Calculated properties

Compound  Space group  System  Theory  Remark  Result
Y3Zn2Ga  -  slab model of the (110) surface, approximately 8 Å thick, with In on the outermost Ga sites  PBEsol  -  density of states within about 0.2 eV of the Fermi energy 0.817 states/eV per atom
YRhZn (10-10)  No. 189  thickness t = 18.3 Å  PBEsol  -  E_vac − EF 3.14 eV
In5Se8  No. 119  neutral vacant Se site (3-fold site), 26-atom supercell  r2SCAN  doubtful: the average over energy may be far from the value at the Fermi level itself, and can even change the other way  density of states within about 0.4 eV of the Fermi energy 0.105 states/eV per atom
La2Y3  No. 166  -  PET-OMAD-S (machine-learned potential)  -  cell volume per atom 32.2 Å^3/atom
Y6Co2Zn  Immm  Ta substituting for Y (13-fold site), 1 in 24  SG4  -  density of states within about 0.4 eV of the Fermi energy 1.019 states/eV per atom
Bi4Sb2Se4S2Te3  No. 2  -  HSE06+D3  doubtful  mh* (harmonic average over directions) 1.120 mₑ
InGa2P2As  No. 156  As-site Se (site 2 of 2), 1-in-6 replacement  PET-OMat-S (machine-learned potential)  -  ΔE_sub -0.16 eV
CoTeS  No. 156  2D form, 1L  HSE06  -  density of states within about 0.2 eV of the Fermi energy 0.266 states/eV per atom